We ran vdW-DF3-opt1 on LaCuGe (P-6m2) (+1.5% biaxial strain in the (0001) plane) and found that its lowest optical phonon at the zone centre (negative if imaginary) is 97.90 cm⁻¹. When Ca6Cd2N (No. 225) is calculated with PET-OMat-S (machine-learned potential), the lowest optical phonon at the zone centre (negative if imaginary) is -34.00 cm⁻¹. When CO2 (No. 62) (at 3 GPa) is calculated with rVV10, the lowest optical phonon at the zone centre (negative if imaginary) is 60.85 cm⁻¹. We ran EAM (force field) on PtCu5Co4 (No. 156) and found that its lowest optical phonon at the zone centre (negative if imaginary) is 27.58 cm⁻¹.